When a Zn atom (with a share of the trapped electrons; neighbours O at 1.96, 2.06 and 2.12 Å; nearest metal Ga at 2.55 Å; 1.65 Å from the defect) at an O vacancy (charge 0; the missing O was bonded to 2 In, 1 Ga and 1 Zn; nearest metals Ga at 1.4 Å, Zn at 1.6 Å, In at 2.5 Å, In at 2.9 Å and Ga at 3.1 Å) in low-density a-InGaZnO4 model with ρ = 5.53 g·cm⁻³ is calculated with r²SCAN (remark: such values missed their lab check; a learned potential made the glass), the ⁶⁷Zn C_Q is 18.3 MHz and the quadrupolar asymmetry is 0.70.
When conversion of the ring species cyclo[C(CH3)CH2CH2CH2CH2]* to cyclo[C(CH3)CH2CH2CH2CH]* with release of H* onto Rh(211) is calculated with r2SCAN+rVV10//rev-vdW-DF2 (remark: not checked against measurements; the slab's lower magnetic state isn't used), the reaction energy with each species adsorbed separately is -0.73 eV.
When a pair of neutral Ar and Sn atoms in vacuum (lowest electronic state found, head-on collision, by centre-of-mass energy) is calculated with scalar-relativistic CCSD(T) (remark: not checked against measurements), the turning-point distance for a collision energy of 1000 eV is 0.593 Å and the turning-point distance for a collision energy of 3000 eV is 0.3995 Å.
When the surface reaction CH3OH_ads → CH2OH_ads + H_ads on single-crystal Ir(211) is calculated with rev-vdW-DF2 (remark: this method missed its lab check), the barrier height from the adsorbed reactant to the transition state is 0.46 eV and the transition-state energy relative to the gas-phase reactant is -0.46 eV.
We ran HSE on Ge incorporated on the Al sublattice in AlN (with the pure elements as reservoirs) (remark: not checked against measurements) and found that its formation energy for EF in the middle of the band gap is 2.92 eV, its equilibrium charge state for a mid-gap Fermi level is 1 e, its charge-state +1 formation energy (EF at the VB maximum) is 0.13 eV and its charge-state -1 formation energy (EF at the VB maximum) is 9.63 eV.
We ran RPBE//rev-vdW-DF2 on *CH3NH2 → *CH3 + *NH2 on the Al-terminated (100) facet of RuAl (remark: not checked against measurements; the program warned about an electronic state) and found that its reaction energy with each species adsorbed separately is -0.96 eV.
When a (111) SrTiO3/BaZrO3 perovskite SL (3 and 1 cation planes in turn, stress-free, space group P1, pseudocubic axes a ≤ b ≤ c) is calculated with GGA-PBEsol (remark: not checked against measurements; its symmetry isn't settled), the a is 3.966 Å, the unit-cell edge length b is 3.968 Å, the unit cell parameter c is 3.968 Å, the V/f.u. is 62.44 Å³, the mean metal–anion–metal bridging angle between octahedra is 170.6 deg and the largest cell-angle deviation Δθ_max from 90° is 0.1 deg.
We ran transition-state theory on rev-vdW-DF2//r2SCAN+rVV10 on the reaction MoCp2H2 → MoH(C5H5)2* + H* (MoCp2H2 = bis(cyclopentadienyl)dihydridomolybdenum) at a full inhibitor layer of butanethiol (bound by BuSH → C4H9S* + ½ H2; 5.9 per nm²) on clean Mo(110) (1.54 nm² cell, gas at 10 Pa) (remark: not checked against measurements; from a constrained structure, not a true saddle; the inhibitors move aside, over an unknown barrier; the top may be a constrained point on the way into the layer; with estimated vibrations) and found that its Ea(from adsorbed state, 250 °C) in the Arrhenius rate law is 3.92 eV, its base-10 logarithm of the unimolecular rate constant from the adsorbed state in s⁻¹ at 250 °C is -25.7 and its decadic logarithm of the reaction probability per incident molecule at 250 °C is -40.4.
When an isolated pair of neutral Kr and Sb atoms (lowest electronic state found, relative to the separate atoms) is calculated with scalar-relativistic PBE0 (remark: not checked against measurements), the E_int at R = 0.3 Å is 10817.9 eV, the E_int at R = 0.35 Å is 7388.4 eV, the E_int at R = 0.4 Å is 5172.2 eV, the E_int at R = 0.45 Å is 3653.7 eV, the E_int at R = 0.5 Å is 2666.4 eV and the E_int at R = 0.6 Å is 1533.0 eV.
We ran HSE06//r2SCAN+rVV10 on the GaN (0001) face bearing H2O on one in four first-layer Ga atoms and OH on all the others, once F has displaced 5.7 OH/nm² (1.05 nm² cell) (remark: the polar slab has an unscreened field; the starting surface has a lower form) and found that its change in vacuum level on surface modification, aligned to the potential in the slab interior is 1.08 eV.
We ran PBEsol ΔSCF on HSE06 geometries on an added Cl atom (unbonded; 0.7 Å into the amorphous SiO2 from the interface) at a regular Si-Si bond with added Cl (charge -1; 1.1 Å into the Si from the interface) in a stack of model 2 of the SiO2/Si(001) interface (remark: atoms' shifts narrowly missed their lab check; one small model of the interface; the passivant doesn't stay bonded at the defect) and found that its depth of the Cl 2p3/2 core level below the Si valence band maximum, calibrated using one measured XPS peak is 196.60 eV.
When the gas-phase reaction WCl5(OiPr) → WCl5 + OiPr is calculated with a collision-limit estimate on PBE0-D3(BJ) (remark: not checked against measurements; spin-orbit coupling is treated only roughly), the upper bound on log10(k∞/s⁻¹) at 200 °C is -10.7, the upper bound on log10(k∞/s⁻¹) at 300 °C is -5.5 and the upper bound on log10(k∞/s⁻¹) at 400 °C is -1.8.
When an In atom (bonded to 6 O; 3.88 Å from the defect) at an O vacancy holding two H (charge 0; as two H on metals; the missing O was bonded to 1 In and 2 Ga; nearest metals Ga at 1.8 Å, In at 2.1 Å, Ga at 2.9 Å, Ga at 3.0 Å and Ga at 3.3 Å) in amorphous InGaO_x (In/Ga = 1/1) is calculated with r²SCAN (remark: not checked against measurements; a learned potential made the glass; includes a lasting rearrangement of the glass; with the core hole its sign may differ), the In 1s binding energy shift without final-state effects, relative to the In average in the defect-free film is -0.04 eV and the defect-induced initial-state shift in the In 1s binding energy of the same atom is -0.15 eV.
We ran r²SCAN on complex of one Cu atom on an Al site and one Al vacancy in Cu2Al3 (P-3m1) (remark: this method missed its lab check on diffusion in compounds; its lowest form is Cu vacancy plus 2 × Cu on Al's site) and found that its effective formation energy at 300 °C and exact stoichiometry is 0.50 eV.
When a surface N atom (bonded to N and 3 Si; 2.5 Å below the adsorbate-free surface's top heavy atom) beside reacted XeF2 (split into Xe (with no bond to the surface) and 2 × F (on Si)) on amorphous Si3N4 with areal densities of 4.3 × 10¹⁴ NH2/cm² and 4.3 × 10¹⁴ NH/cm² (coverage 0.86 per nm²) is calculated with r2SCAN ΔSCF on r2SCAN+rVV10 geometries (remark: its lab check passed, but had no case like this; one small patch, and a learned potential made the glass; the surface is metastable, as it has a lower form; other products may be lower), the binding energy Eb of the nitrogen 1s level with respect to the vacuum level of the surface without adsorbates (calibrated to one measured line) is 403.64 eV, the ΔBE(N 1s) vs. the substrate peak is 2.63 eV, the initial-state term of ΔEB(N 1s) relative to the substrate line is 2.82 eV and the N 1s XPS shift due to final-state effects, measured from the substrate's own peak is -0.19 eV.
We ran CCSD(T)//ωB97X-D3(BJ) on the gas-phase dissociative electron attachment e⁻ + SiH3(NHMe) → SiH3⁻ + NHMe (remark: not checked against measurements) and found that its thermodynamic threshold energy at 0 K is 2.70 eV.